Calculated properties

Y$_2$ScInN$_4$ [Cmme]
functional: rSCAN
remark: doubtful: it includes the strain energy of another functional's geometry
total-energy difference E − E(ordered I$\bar{4}$m2): -2.579 meV/atom